rev-vdW-DF2 gives Mo3 S8 Ta1 (space group Imm2, No. 44) ((010) biaxial strain, ε = -1.5%) a volume per atom of 17.7 Å³/atom. DFT-PBEsol predicts that Au3 Cu4 (space group Imm2, No. 44) ((001) biaxial strain, ε = -2%) has a volume per atom of 13.7 Å³/atom. MACE-MPA-0 (machine-learned potential) gives germanium carbide (space group P3m1, No. 156) ((0001) biaxial strain, ε = -1.5%) a volume per atom of 12.1 Å³/atom. DFT-r2SCAN predicts that As1 Cl1 O4 Y4 (space group P2/m, No. 10) (+0.5% uniaxial strain parallel to [010]) has a volume per atom of 17.2 Å³/atom.